La2CuAgAs2O2 (P-4m2) by r²SCAN -> D(E_F) 0.49 per eV per atom
Au8In3Ge2 (C2/m, no. 12) by r²SCAN -> D(E_F) 0.28 per eV per atom
LiPaNi4 (F-43m, no. 216) by r²SCAN -> D(E_F) 0.27 per eV per atom
BiCoSe2 (R-3m, no. 166) by r²SCAN -> D(E_F) 0.16 per eV per atom